Crystal, Space group, System, Theory, Remark, Result
K4Cu2SbBi, Amm2, -, DFT-PBEsol, -, B_0 19 GPa
ZrNbFeCo3, R3m, -, DFT-PBEsol, -, calculated density 9.005 g cm⁻³; average nearest-neighbor distance ⟨d_NN⟩ 2.498 Å; cell length a 4.806 Å; length of lattice vector c 11.53 Å; Co–neighbour distance averaged over the 6 closest atoms 2.392 Å; Fe–neighbour distance averaged over the 6 closest atoms 2.370 Å
Mn5O8, R-3m, "P-on-O substitution (3-fold site), 1 of 16 replaced", DFT-r2SCAN, -, ΔE_sub 3.2 eV
Ga6Al2As7Sb, Pmm2, "neutral As vacancy defect (site 2 of 4), supercell of 32 atoms", DFT-PBEsol, doubtful, total spin moment m_s of the cell 0.184 Bohr magnetons; largest atomic spin magnetic moment 0.019 Bohr magnetons
Sb2S3, P2_1/c, "free-standing 2D crystal, 2-layer", DFT (LDA), -, electron affinity (EA) 4.0 eV
LaRhPdGa2, I-4m2, "Li-on-Pd substitution, 1 of 5 replaced", DFT-r2SCAN, -, cell length a 4.300 Å; length of lattice vector c 10.36 Å; mean dopant-site bond length (CN = 4) 2.441 Å; relative change in volume per atom 0.239 %
Ti2ZrMoC4 (11-20) surface, R3m, thickness t = 7.8 Å, BEEF-vdW, -, DOS within ~0.2 eV of E_F 0.373 states/eV per atom
Ti6AuAs2, P31m, "neutral As vacancy defect, supercell of 27 atoms", DFT-r2SCAN, -, mean radial shift ⟨Δr⟩ of the defect's first neighbours (negative if inward) -0.001 Å; maximum atomic displacement in the host lattice 0.249 Å
Mg3BN3, P4/mmm, -, DD-PBE0, -, theoretical largest eigenvalue gap in the neighborhood of the Fermi level 1.641 eV; theoretical ε(lowest unoccupied) − ε(highest occupied) 1.641 eV
Ca9Bi3N2, P-3m1, "neutral C interstitial, 28-atom cell", BLYP, -, DOS within ~0.4 eV of E_F 0.168 states/eV per atom
In3Se2S2, C2/m, "(001) surface, 6.6 Å film", MS-B86bl, doubtful, work function Φ 4.5 eV
pyrite-type SiN2, -, "As-on-Si substitution, 1 of 8 replaced", DFT-PBEsol, -, ΔE_sub 5.7 eV
HfNiAuAl (10-10) surface, P-3m1, thickness t = 7.3 Å, DFT-PBEsol, -, surface energy γ 2.3 J/m^2
In5Ga2P7, P1, "Pb-on-In substitution (site 3 of 5), 1 of 10 replaced", DFT-HSE06, -, theoretical largest eigenvalue gap in the neighborhood of the Fermi level 0.891 eV; theoretical ε(lowest unoccupied) − ε(highest occupied) 0.000 eV
BaCuAs, I4_1md, -, OFR2, doubtful: it includes the strain energy of another functional's geometry, formation energy -0.8 eV/atom
TaAl, P6_3/mmc, -, HISS, -, DOS within ~0.2 eV of E_F 0.308 states/eV per atom; average Fermi velocity 7.937 10⁵ m/s
SrCaCuGe2Si, Fmmm, "neutral Sr vacancy, 24-atom cell, from the pure elements", DFT-r2SCAN, -, formation energy E_f 3.5 eV
4Ha-TaSe2, -, "Ru-on-Ta substitution (site 1 of 3), 1 of 16 replaced", DFT-r2SCAN, doubtful: it includes the strain energy of another functional's geometry, ΔE_sub 0.7 eV
CaMgNi2In4 (010) surface, Amm2, thickness t = 10.5 Å, DFT-HSE06, -, work function Φ 3.9 eV
Ga2AlBAs4, P-42m, "neutral B antisite on the As site, 64-site supercell, all Δμ = 0 relative to the elemental phases", r2SCAN+SOC, doubtful: it includes the strain energy of another functional's geometry, formation energy E_f 2.8 eV
Cs2UBr6, Fm-3m, -, PBEsol+U, -, magnetic moment per atom 0.2 μ_B/atom
Pd5AuIn2, I4/mmm, -, DFT-r2SCAN, -, cell volume per atom 16 Å3/atom
SrY4Rh5, P4/mmm, "(110) surface, 9.6 Å film", DFT-HSE06, doubtful, DOS within ~0.2 eV of E_F 0.465 states/eV per atom
BaNi2V2O8, R-3, "S-on-O substitution (site 2 of 2), 1 of 32 replaced", DFT-HSE06, -, cell length a 5.037 Å; length of lattice vector c 23.49 Å; avg. dopant–NN distance 2.166 Å; relative change in volume per atom 3.272 %